Calculated properties

Ge–Si bond oxidation in Ge(SiH3)(OH)2-SiH3 (SiGe cluster model) by aqueous H2O2, 1 further explicit water, etchant at 1 mol/L, multistep oxidation by DLPNO-CCSD(T)/CBS//B3LYP-D4 plus ωB97M-V/SMD solvation (remark: this method missed its lab check) => Gibbs free energy of the reactant complex relative to the separated reactants at 25 °C 21.2 kJ mol⁻¹, free energy of TS1 with respect to the isolated reactants at 25 °C (Si–O formation with 2 H transfers) 101.2 kJ mol⁻¹, relative Gibbs free energy of Int1 (bond unbroken, 25 °C, separated reactants = 0) 98.3 kJ mol⁻¹, Gibbs free energy change ΔG on going from the separated reactants to the second TS (Ge–Si scission) at 25 °C 106.4 kJ mol⁻¹, free energy of INT2 (bond broken, no replacement group bound) with respect to the isolated reactants at 25 °C 36.8 kJ mol⁻¹, Gibbs energy of the third transition state relative to the separated reactants (Ge-O forms, O-O breaks and 2 H transfers, 25 °C) 70.6 kJ/mol
amorphous In-Zn mixed oxide with a molar In-to-Zn ratio of 1:1, O atom (bonded to 2 In and 1 Zn; 3.24 Å from the defect) at interstitial H (charge +1; as a hydroxyl; nearest metals Zn at 2.4 Å, In at 2.5 Å, Zn at 2.6 Å, In at 2.7 Å and Zn at 2.7 Å) by DFT-r2SCAN (remark: not checked against measurements; a learned potential made the glass; includes a lasting rearrangement of the glass; without the cell's charged background, about 0.2 eV higher per unit of positive charge; with the core hole its sign may differ) => O 1s binding energy shift without final-state effects, relative to the O average in the defect-free film -0.09 eV, ΔE_B(O 1s, initial state) with respect to the same site in the defect-free cell 0.01 eV
t-ZrO2 (112) slab in vacuum (P42/nmc, 8 cation layers), reference cell for hkl: 3.6 × 3.6 × 5.2 Å, adsorbate loading per face: 5 H2O per 37 Å² by r²SCAN+rVV10 (remark: not checked against measurements; it may have no barrier to the lower form; only metastable) => surface stress along the 5.08 Å cell edge (tensile positive) 0.12 N/m, surface stress perpendicular to the 5.08 Å cell edge (tensile positive) -0.32 N/m, absolute value of the shear surface stress τ_xy with x parallel to the 5.08 Å lattice vector 0.11 N/m
non-crystalline Al2O3 carrying 7.2 OH per nm² of surface, surface O atom (bonded to H and 2 Al; donating an H bond to O; 3.1 Å below the adsorbate-free surface's top heavy atom) beside intact adsorbed NH, θ = 0.90 nm⁻² by PBEsol ΔSCF on r²SCAN+rVV10 geometries (remark: one small patch, and a learned potential made the glass; the surface is metastable, as it has a lower form; at best metastable, as a reacted form is lower; a bond of the surface opens) => O 1s core ionization energy (relative to the vacuum level of the surface with no adsorbate, calibrated using one experimental peak) 537.01 eV, O 1s core-level shift with respect to the substrate line 0.97 eV
beta-Si3N4, vacancy–carbon defect pair (VN–CSi), charge +3, on the N site with 3 Si at 1.73 Å, atom: C with 3 N at 1.38 to 1.40 Å, part of the defect by HSE06 ΔSCF on r²SCAN geometries (remark: such values missed their lab check) => C 1s core-level binding energy shift relative to substitutional C on the Si site in charge state 0 1.04 eV
Co at the Σ13 (31-40)[0001] symmetric tilt grain boundary in hcp Ru, one solute atom per 0.83 nm² by RPBE (remark: only its sign in r2SCAN was checked against measurements; the host has moments that may be an artifact) => Rice-Wang change in cleavage work per impurity atom (negative when embrittling), impurity at its minimum-energy site on either cleaved surface -0.10 eV
amorphous In-Zn mixed oxide with a molar In-to-Zn ratio of 5:1, In atom (neighbours O at 2.13, 2.19, 2.20, 2.23 and 2.32 Å; nearest metal In at 3.06 Å; 1.85 Å from the defect) with the most spin in its sphere at an O vacancy (charge +1; the missing O was bonded to 3 In; nearest metals In at 1.9 Å, In at 2.0 Å, In at 2.1 Å, In at 3.5 Å and In at 3.8 Å) by HSE06 on r²SCAN geometries (remark: not checked against measurements; a learned potential made the glass; it may ionize in a larger cell; this method's Ga and In couplings were 30 to 70% too small in two measured radicals; the isotropic part lacks core polarization; this form is never the stable one in HSE06) => a_iso(¹¹⁵In) 1432 MHz, weakest principal hyperfine coupling to the indium-115 nucleus 1390 MHz, principal ¹¹⁵In hyperfine coupling constant of intermediate magnitude 1391 MHz, largest-magnitude principal value of the ¹¹⁵In hyperfine tensor 1515 MHz
a 5-atom Ru cluster on bare WC(0001), ending in W, lowest form found, unreacted with the surface by r²SCAN+rVV10 (remark: this method missed its lab check; a larger cell may hold a lower, longer shape) => energy cost of splitting off one atom as an isolated adatom 0.77 eV
La-doped wurtzite Al0.75Sc0.25N with La on 8.33% of cation sites, (0001) epitaxial film, -3% biaxial strain, alloy modeled by one Al32Sc12La4N48 SQS, polarization reversal of 48 formula units along the lowest path found without constraints by DFT-r2SCAN (remark: not checked against measurements) => switching barrier E_b 54.5 meV per formula unit
gaseous SiMe3F⁺, doublet, cation of: fluorotrimethylsilane by ωB97X-D3(BJ) => maximum Hirshfeld spin on an individual methyl ligand 0.67, Hirshfeld spin population on the F atom 0.04
the aqueous conversion of [CeF5(H2O)2]⁻ (pentagonal bipyramidal, singlet) to [CeF5(H2O)]⁻ (octahedral, singlet), balanced by liquid water by PBE0-D3(BJ)/SMD//B3LYP-D4 with no outer waters (remark: not checked against measurements) => standard free energy change ΔG° at 25 °C -15.7 kJ mol⁻¹
one Bi atom adsorbed on the Ta-terminated side of a clean θ-TaN(0001) slab by rev-vdW-DF2 => adatom–Ta bond length (shortest) at the lowest-barrier diffusion transition state 2.82 Å, z_TS − z_top(clean) for the lowest-barrier hop 2.41 Å, atoms-in-molecules (AIM) charge at the saddle point of the minimum-barrier hop -0.30 e, abs(m_s) of the adatom from Hirshfeld partitioning, saddle point of the lowest-barrier hop 0.00 Bohr magnetons
Rh(111) surface, no adsorbates or surface termination groups, reaction HfCl4 → HfCl3* + Cl* (dissociative adsorption), periodic surface cell, 0.99 nm² by r²SCAN+rVV10 (remark: not checked against measurements; r2SCAN+rVV10's magnetism here may be an artefact) => precursor-state adsorption energy before reaction (negative = bound) -2.68 eV, ΔE_rxn from the separated reactants to the product -2.52 eV, energy of the product at the best site found, relative to the separated reactants -2.62 eV
CF3COOH adsorbed on TiN(111) with a full monolayer of NH at the next N lattice sites, undissociated, 1.08 molecules/nm² by vdW-DF2 (remark: not checked against measurements; an idealized termination) => ΔE_ads (negative means binding) -0.45 eV
fluorite CaF2, hydrogen–fluorine defect pair (H_i–F_i), lowest-energy configuration for each charge state by DFT-HSE06 (remark: the supercell may bias an open shell's anisotropy; not checked against measurements) => lowest diagonal component of the elastic dipole tensor in its principal axes, for charge state +1 and a Fermi level at the valence band edge (positive if it swells the crystal) 5.6 eV, P_2 (principal elastic dipole components ordered P_1 ≤ P_2 ≤ P_3, positive = expansive), q = +1, E_F = E_VBM 8.3 eV, highest principal component of the elastic dipole tensor, P_max (charge state +1, Fermi level at the valence band maximum, positive for expansion of the host) 11.0 eV
a free-standing (101) film of 8 cation layers cut from polar orthorhombic (Pca21) HfO2, polar axis c, 1×2 cell, with 1 × (O²⁻ added on the positive face and O²⁻ taken off on the negative face) per 73 Å² cell by LDA on r²SCAN+rVV10 geometries (remark: not checked against measurements) => E_surf (mean of both faces) 2.0 J m-2, energy above the bulk monoclinic (P21/c) polymorph 624.5 meV per cation, ΔE_bulk of the parent phase relative to the m-phase (P21/c) 48.6 meV per cation, reaction energy per pair of charges placed on the surfaces, relative to the clean slab (negative if favourable) -1.618 eV, vacuum level offset ΔE_vac (positive polar face minus negative polar face) 0.55 eV
gaseous RhCp(CO), name: carbonyl(cyclopentadienyl)rhodium by ωB97M-V without VV10//ωB97X-D3(BJ) (remark: not checked against measurements; a ground state's spin is unsure) => orientationally averaged static electronic polarizability 15.4 Å^3
bare Mo(110), C atom (bonded to H, N and C, and to Mo of the surface; one of 2 alike) of intact adsorbed pyrrole, coverage 0.89 per nm² by r²SCAN+rVV10 => bond distance R(C–H) 1.09 Å, bond distance R(C–N) 1.47 Å, r(C-C) 1.48 Å, distance from adsorbate C to the bonded surface Mo atom 2.20 Å, height above the topmost non-hydrogen atom of the adsorbate-free surface 2.1 Å
amorphous In-Ga-Zn-O (In:Ga:Zn = 2:1:1), O atom (bonded to 2 In and 2 Zn; 2.44 Å from the defect) at an O vacancy (charge +2; the missing O was bonded to 2 In, 1 Ga and 1 Zn; nearest metals Zn at 2.2 Å, Ga at 2.4 Å, In at 2.4 Å, In at 2.6 Å and Zn at 3.5 Å) by HSE06 on r²SCAN geometries (remark: such values missed their lab check; a learned potential made the glass) => ¹⁷O quadrupolar coupling constant C_Q 2.37 MHz
gas-phase reaction AlH2(iPr-amd) → AlH(iPr-amd) + H, iPr-amd: N,N'-diisopropylacetamidinate by rev-vdW-DF2//PBE0-D3(BJ) (remark: not checked against measurements) => ΔH_rxn at 298 K 355.3 kJ mol⁻¹
interstitial Ti in amorphous Ti47N33O20, atom relaxed after insertion at the largest voids, unweighted mean over sites by DFT-r2SCAN (remark: this method missed its lab check; a learned potential made the glass; single hops understate the barrier to diffusion) => single-hop diffusion barrier, easiest hop 1.41 eV, dissolution energy at the saddle point of the lowest-barrier hop, relative to bulk Ti 0.59 eV
NH2/NH3-terminated AlN(0001), with NH2 on 3/4 and NH3 on 1/4 of the topmost Al atoms, reaction N-H* + HfCp(OMe)3 → N-Hf(OMe)3* + CpH (HfCp(OMe)3 = (cyclopentadienyl)trimethoxohafnium), simulation cell cross-section 1.00 nm² by rev-vdW-DF2//r²SCAN+rVV10 (remark: not checked against measurements; the polar slab has an unscreened field) => ΔE, separated reactants → adsorbed products -0.71 eV, energy of the separated products relative to the separated reactants -0.40 eV, reaction energy between isolated reactants and isolated products, surface annealed -0.53 eV, reaction energy for desorption of the gaseous product 0.30 eV
W in Pm-3n, oxygen interstitial (O_i), P_O2 = 1 bar, solid solution only, compounds not considered by DFT-r2SCAN (remark: this method missed its lab check on heats of solution; beyond the dilute limit, so only a formal value) => log10 of the equilibrium concentration of dissolved O in atoms per host atom at 100 °C -0.6
gas-phase reaction e + ZrOBr → ZrBr + O⁺ + 2e by ωB97M-V//ωB97X-D3(BJ) (remark: not checked against measurements; a ground state's spin is unsure) => 0 K thermochemical limit for the reaction 21.57 eV